Al2CoY, (001) slab, thickness t ≈ 14 Å by DFT (PBEsol) => N(E) within ~0.2 eV of EF 0.646 states/eV per atom